PBEsol+D3(BJ) predicts that Sr4BrCl7 [P-43m] (remark: doubtful: it includes the strain energy of another functional's geometry) has a ΔH_mix relative to SrCl2 (Fm-3m) and SrBr2 (Fm-3m) of 6.718 meV per atom.